First-principles data

Al2O3 glass, reaction Al-O + H2S → Al-SH + H-O of one molecule with one Al-O bond, bond selected as typical, Al–O distance 1.82 Å, first shell of 5 O for the attacked Al and 3 Al for the leaving O, Al–O–Al angles involving the bond 118°, 132° by transition-state theory on r2SCAN+rVV10 (remark: not checked against measurements; a learned potential made the glass; other bonds change too; the attacked bond doesn't fully break; no tunnelling or back reaction) -> log₁₀(k_0/s⁻¹) at 25 °C, with the zero-point term absorbed into the prefactor k_0 14.4, log₁₀(k_0/s⁻¹) at 400 °C, with the zero-point term absorbed into the prefactor k_0 13.7, log₁₀(k_0/s⁻¹) at 900 °C, with the zero-point term absorbed into the prefactor k_0 13.5
adsorbate-free Si0.5Ge0.5(100) with p(2×2) dimer buckling, reaction SiH3Me → SiH2Me* + H* (SiH3Me = methylsilane), A = 1.22 nm² per cell by rev-vdW-DF2//r2SCAN+rVV10 (remark: r2SCAN+rVV10 missed its lab check on barriers; a lower path may exist; one random arrangement of the alloy) -> activation barrier from the adsorbed state 0.45 eV, ΔE_TS (vs. separated reactants) -0.04 eV
As2Se3 (C2/m), C_i center, using elemental reference phases for the atomic chemical potentials by rev-vdW-DF2 with HSE06 band edges (remark: a lower state may be missing; not checked against measurements) -> formation energy (E_F = E_g/2) 3.24 eV, thermodynamically stable charge state at E_F = E_VBM + E_g/2 -2 e
gas-phase reaction BiH2(vinyl) → BiH + C2H4 by ωB97M(2)//PBE0-D3(BJ) (remark: not checked against measurements; spin-orbit coupling is treated only roughly) -> reaction enthalpy change, ΔH_rxn (298 K) -21.0 kJ/mol